Simulation summary

3C-silicon carbide, Mg(Si), most favourable atomic arrangement for each defect charge by DD-r2SCAN (remark: not checked against measurements) -> relaxation volume in charge state -1 with the Fermi level at the valence band maximum 7.8 Å3, relaxation volume at charge -1, Fermi level at the bottom of the conduction band 8.1 Å3, slope of defect formation energy vs. (001) biaxial tensile strain, charge state -1, Fermi level at VBM -154 meV/%, strain derivative of the defect formation energy for uniaxial stress along [110] (tensile strain positive), charge state -1, EF at the VBM, minimum over defect orientations -102 meV/%, max. dE_f/dε over orientations (uniaxial stress ∥ [110], tensile ε > 0, q = -1, EF = E_VBM) -61 meV/%
clean Si(001)-(2×1) surface, band of the wag of SiH2 bonded to Ge and Si (one mode per cell) at the reacting site after the step Si2H6(g) → Si2H5* + H* (at neighbouring atoms of two dimers in one row (bare Si and bare Ge)), A_cell = 2.4 nm² by PBEsol (remark: the product may have lower forms) -> harmonic frequency ω 620 cm-1
reaction of HF with Ge(OH)₃–OSiH₃ (model compound for oxidized SiGe) that cleaves the Ge–O linkage in aqueous solution, with 3 extra explicit water molecules and 1 M etchant, via an associative route by ωB97M-V/C-PCM//B3LYP-D4 (remark: this method missed its lab check) -> Gibbs free energy of the reactant complex relative to the separated reactants at 25 °C 28.0 kJ mol⁻¹, Gibbs free energy of the first transition state (Ge-F bond formation and 2 H transfers) relative to the separated reactants at 25 °C 38.4 kJ mol⁻¹, Gibbs energy change from the separated reactants to the first intermediate (adduct) at 25 °C 19.3 kJ mol⁻¹, G(INT2, adduct) − G(separated reactants) at 25 °C 18.4 kJ mol⁻¹, G(TS3, Ge-O breaking) − ΣG(isolated reactants) at 25 °C 23.6 kJ mol⁻¹, ΔG(separated reactants → product complex) at 25 °C 23.4 kJ mol⁻¹
hydroxylated (1̄11) surface of monoclinic ZrO₂, with 4.5 bridging OH groups per nm², reaction HfCp2Me2 → Hf(C5H5)2Me* + Me* (HfCp2Me2 = bis(cyclopentadienyl)dimethylhafnium), slab cell with a surface area of 1.33 nm² by rev-vdW-DF2//r2SCAN+rVV10 (remark: r2SCAN+rVV10 missed its lab check on barriers; a lower path may exist; includes a rearrangement of the surface) -> Ea from the adsorbed state 0.62 eV